Be + Te system (two neutral atoms in free space), lowest electronic state found, relative to the separate atoms by scalar-relativistic r²SCAN (remark: not checked against measurements) => interaction energy (0.125 Å apart) 9499.0 eV, interaction energy (0.15 Å apart) 6936.3 eV, interaction energy (0.2 Å apart) 4098.9 eV, interaction energy (0.25 Å apart) 2589.3 eV, interaction energy (0.3 Å apart) 1709.8 eV, interaction energy (0.35 Å apart) 1180.7 eV
O + Pb system (two neutral atoms in free space), lowest electronic state found, relative to the separate atoms by scalar-relativistic r²SCAN (remark: not checked against measurements; lacks spin-orbit coupling, which matters here) => interaction energy (1.5 Å apart) 0.781 eV, interaction energy (1.6 Å apart) -2.285 eV, interaction energy (1.8 Å apart) -4.783 eV
an isolated pair of neutral Kr and Os atoms, lowest electronic state found, relative to the separate atoms by scalar-relativistic MP2 (remark: not checked against measurements; lacks spin-orbit coupling, which matters here) => interaction energy (3.25 Å apart) 0.076 eV
an isolated pair of neutral Li and Fe atoms, lowest electronic state found, relative to the separate atoms by scalar-relativistic PBE0 (remark: not checked against measurements) => interaction energy (0.3 Å apart) 705.2 eV, interaction energy (0.35 Å apart) 476.6 eV, interaction energy (0.4 Å apart) 334.2 eV, interaction energy (0.45 Å apart) 242.3 eV, interaction energy (0.5 Å apart) 180.5 eV, interaction energy (0.6 Å apart) 105.1 eV
B + Mn system (two neutral atoms in free space), lowest electronic state found, relative to the separate atoms by scalar-relativistic LDA (remark: not checked against measurements) => interaction energy (0.8 Å apart) 47.91 eV, interaction energy (0.9 Å apart) 26.55 eV, interaction energy (1 Å apart) 13.78 eV, interaction energy (1.1 Å apart) 6.436 eV, interaction energy (1.2 Å apart) 2.103 eV, interaction energy (1.3 Å apart) -0.458 eV
Ti + Tl system (two neutral atoms in free space), lowest electronic state found, relative to the separate atoms by scalar-relativistic ωB97M-V (remark: not checked against measurements) => interaction energy (0.7 Å apart) 756.7 eV, interaction energy (0.8 Å apart) 451.8 eV, interaction energy (0.9 Å apart) 281.5 eV
Pd + Ta system (two neutral atoms in free space), lowest electronic state found, relative to the separate atoms by scalar-relativistic r²SCAN (remark: not checked against measurements) => interaction energy (0.4 Å apart) 7572.6 eV, interaction energy (0.45 Å apart) 5244.0 eV, interaction energy (0.5 Å apart) 3689.4 eV, interaction energy (0.6 Å apart) 1971.9 eV, interaction energy (0.7 Å apart) 1122.0 eV, interaction energy (0.8 Å apart) 651.1 eV
N + P system (two neutral atoms in free space), lowest electronic state found, relative to the separate atoms by scalar-relativistic MP2 (remark: not checked against measurements) => interaction energy (0.35 Å apart) 752.6 eV, interaction energy (0.4 Å apart) 532.3 eV, interaction energy (0.45 Å apart) 387.0 eV, interaction energy (0.5 Å apart) 289.0 eV, interaction energy (0.6 Å apart) 173.4 eV, interaction energy (0.7 Å apart) 111.2 eV
Ca + Re system (two neutral atoms in free space), lowest electronic state found, relative to the separate atoms by scalar-relativistic MP2 (remark: not checked against measurements; lacks spin-orbit coupling, which matters here) => interaction energy (1 Å apart) 140.8 eV, interaction energy (1.1 Å apart) 89.01 eV, interaction energy (1.2 Å apart) 57.00 eV, interaction energy (1.3 Å apart) 36.30 eV, interaction energy (1.4 Å apart) 22.73 eV, interaction energy (1.5 Å apart) 14.14 eV
Ar + Cd system (two neutral atoms in free space), lowest electronic state found, relative to the separate atoms by scalar-relativistic CCSD(T) (remark: not checked against measurements; the basis may hold a barely bound electron too tightly) => interaction energy (0.45 Å apart) 2100.1 eV
an isolated pair of neutral Na and Mo atoms, lowest electronic state found, relative to the separate atoms by scalar-relativistic r²SCAN (remark: not checked against measurements) => interaction energy (1.8 Å apart) 4.328 eV, interaction energy (2 Å apart) 2.055 eV, interaction energy (2.2 Å apart) 0.812 eV, interaction energy (2.4 Å apart) 0.104 eV, interaction energy (2.6 Å apart) -0.291 eV
an isolated pair of neutral Ca and Ru atoms, lowest electronic state found, relative to the separate atoms by scalar-relativistic MP2 (remark: not checked against measurements; less sure, as one determinant describes the pair poorly) => interaction energy (2 Å apart) -0.695 eV